First-principles data

monoclinic Mg4Al3GaTe4Se6 in No. 8 by rev-vdW-DF2 -> mean atomic volume 26 Å³/atom